DFT results

Within HSE06, the (010) surface of β-SeO2 (space group Pmc21) (ending in O over SeO, from the bulk band edges) is found to have an electron affinity of 4.21 eV.